Simulation summary

Within HSE06 with independent particles, at 589 nm, Cs2WSe2S2 (space group Pnma) (wavelength: 589) is found to have a refractive index n at 589 nm from the HSE06 band structure (below the direct band gap) of 2.37 and an optical birefringence at λ = 589 nm calculated from HSE06 bands (provided ħω is below the direct bandgap) of 0.173.